DFT (r2SCAN) predicts that HfNi4As2(210) in P4_2/mnm, No. 136 (NSP calculation) has a surface energy of 1.6 J/m2.
r²SCAN+rVV10 gives SrAuGa in P2_13, No. 198 a calculated band gap of 0.0 eV.
DFT (r2SCAN) predicts that Ta2Cu in I4/mcm has a density of 14.86 g/cm³, an energy above competing phases of 35 meV/atom, a cohesive energy of 6.57 eV/atom and a states at Fermi level of 0.62 per eV per atom.
r²SCAN+rVV10 gives Cu2BeSiTe4(102) in I-4, No. 82 (remark: may be polar) a surface energy of 0.6 J/m2.